Formula; Symmetry; Method; Result
LiAmW2O8; P2/c; r2SCAN shifted to the HSE06 gap; "direct absorption onset at α = 1 μm⁻¹ 3.05 eV; theoretical blueshift of the absorption onset from the bandgap 0.13 eV; direct absorption onset at α = 10 μm⁻¹ 3.19 eV; direct contribution to the absorption coefficient at 589 nm 0.00 per μm; ideal PCE at 0.5 μm absorber thickness (direct transitions only) 3.3 %"
Fr2FeSe2; Ibam; r2SCAN+rVV10; "DOS effective mass md* of the conduction band 2.5 m0; 300 K effective density of conduction-band states NC 1e+20 cm⁻³; energy offset of the next same-spin conduction band 0.03 eV; energy offset to the CBM of the other spin channel 0.15 eV; hole effective mass 16 m0; effective hole mass for density of states calculations 7.6 m0"
K(IF5)2(HF2); I4/mcm; r²SCAN; "occupation n_2p per F atom 5.5; fluorine 2p band centre (filled states only, valence band top at zero) -2.71 eV"
AgPdS₄; #13; r²SCAN; ΔEf -0.1 eV/atom
AcCoTcO₆; #149; r2SCAN+U; "energy above the hull (EAH) 55 meV/atom; crystal density 6.73 g/cm3; formation energy with SOC -2.152 eV/atom"
LaPd2Au3; P6/mmm; r²SCAN; "electric field gradient Vzz at La 11.3 ×10²¹ V/m²; ηQ(La) 0.00; abs(CQ) for La 56.5 MHz; highest zero-field quadrupole resonance frequency of the La nuclei 12.1 MHz; electric field gradient Vzz at Pd -8.27 ×10²¹ V/m²; ηQ(Pd) 0.00"
Y₂AgAu₄Al₃; #115; r²SCAN; bulk resistivity times mean free path along the axis where the product is largest 24.2 ×10⁻¹⁶ Ω m²
Pd₂Zn₅; #15; r²SCAN; "CIELAB lightness L* 85; a* value 3; CIELAB b* (+ yellow, − blue) 16; chroma (C*ab) 16"
La₈Ge₃Te₄S; #166; r2SCAN+rVV10; "reflectance at 450 nm 31 %; reflectance at 550 nm 30 %; reflectance at 633 nm 30 %; reflectance at 650 nm 30 %"
NiAuZn₃; #11; r²SCAN; ΔEf -0.2 eV/atom
Sc3HfIr4; I4/mmm; r²SCAN; "occupation n_3d per Sc atom 1.8; centre of gravity of the occupied Sc 3d states with respect to the Fermi energy -3.28 eV; occupation n_5d per Hf atom 3.0; centre of gravity of the occupied Hf 5d states with respect to the Fermi energy -3.73 eV; occupation n_5d per Ir atom 8.1; centre of gravity of the occupied Ir 5d states with respect to the Fermi energy -3.39 eV"
Ba12Pd5Cu; C2/m; r2SCAN+rVV10; "orbital-resolved DOS at EF for Ba 5d (eV⁻¹ per Ba atom) 0.60; orbital-resolved DOS at EF for Pd 4d (eV⁻¹ per Pd atom) 0.032; orbital-resolved DOS at EF for Cu 3d (eV⁻¹ per Cu atom) 0.015"